DFT results

| Formula | Symmetry | Method | Result |
|---|---|---|---|
| WOF₃ | P2₁2₁2₁, orthorhombic | r2SCAN+U | sizes of spin moments (with spin-orbit coupling, W) 0.41 μB |
| C₁₆H₁₃Cl₂P | P1̄, triclinic | r2SCAN+rVV10 | distance to the next valence band 0.43 eV |
| Sn₆Cu₃La₂ | I4mm, tetragonal | DFT (r2SCAN) | nearest neighbours (Cu–Sn) 2.53 Å; nearest neighbours (Sn–Sn) 2.86 Å; nearest neighbours (La–Cu) 3.29 Å |
| Tl₃BS₄ | C2, monoclinic | r2SCAN+rVV10 shifted to the HSE06 gap | theoretical onset above band gap 0.30 eV; onset of direct absorption at 10 per μm 2.37 eV; direct absorption at 589 nm 0.00 per μm; efficiency of an ideal solar cell 0.5 μm thick by direct absorption 14.1 % |